{"formula": "LiBiTe2", "sg": "P-3m1, #164", "xc": "rev-vdW-DF2", "magnetic moment per atom [μB per atom]": 0.00}
{"formula": "TlBO3", "sg": "Pnma", "xc": "r²SCANh", "atomic volume [Å³/atom]": 10.8}
{"formula": "TiMnBe4", "sg": "F-43m", "xc": "DFT-r2SCAN", "magnetic moment per atom [μB per atom]": 0.17}
{"formula": "CaMgU2O8", "sg": "C2/m", "xc": "DFT-r2SCAN", "shear modulus [GPa]": 55, "Young modulus [GPa]": 143}